Calculated properties

Ba hopping between interstitial positions in tetragonal Ba3Sc2O5S in P4/mmm, no. 123 (ion charge: 2, path: the easiest that leads in all three directions) was studied in r2SCAN on a learned potential's paths, where its E_m (3D) equals 2.70 eV.
Within PBE0, a B-for-Si substitution adjacent to a Mg-for-Si substitution (B_Si–Mg_Si) in β-Si3N4 is found to have a (0/-2) defect level above the top of the valence band of 1.45 eV and a (-2/-3) defect level above the top of the valence band of 3.03 eV.
Within r2SCAN with HSE06 band edges, a P-for-N substitution (P_N) in cubic SiN2 in Pa-3, no. 205 (assuming phase equilibrium with the bulk decomposition products) (remark: further charges may be stable) is found to have a midgap formation energy of 5.90 eV.
As vacancy in FeAsS in P21/c (in the growth that favours it most) was studied in r2SCAN with HSE06 band edges (remark: further charges may be stable), where its midgap formation energy equals 2.47 eV.
The (103) surface of Ba7Bi3O2 in I4/mmm (ending in Bi over Ba) was studied in r2SCAN+rVV10, where its electron work function equals 2.19 eV.
Sc vacancy in ScInTe3 in Cmc21 was studied in r2SCAN+rVV10 with HSE06 band edges (remark: further charges may be stable), where its ZPL energy for electron capture by the -1 charge state equals 0.64 eV, its relaxation energy E_rel (electron capture, initial charge -1) equals 0.48 eV, its avg. phonon energy (e⁻ capture at q = -1) equals 13 meV and its classical barrier for nonradiative electron capture in the -1 charge state equals 0.01 eV.
A Ga vacancy (V_Ga) in orthorhombic Ga5P3Se3 in Pmm2, no. 25 (Wyckoff position 1a (0, 0, 0)) was studied in r2SCAN with HSE06 band edges (remark: further charges may be stable), where its ZPL energy for electron capture by the +1 charge state equals 1.11 eV, its relaxation energy E_rel (electron capture, initial charge +1) equals 0.50 eV, its avg. phonon energy (e⁻ capture at q = +1) equals 17 meV, its lower-bound Huang-Rhys factor for capture of an electron by the defect with charge +1 equals 28.9, its classical barrier for nonradiative electron capture in the +1 charge state equals 0.18 eV and its peak emission energy E_em for electron capture at charge +1 (if radiative) equals 0.61 eV.
Within DFT-HSE06, the (001) surface of AgCoPtO4 in Imma (ending in half a plane of Ag over 2 O, from the bulk band edges) is found to have an ionization energy of 6.46 eV.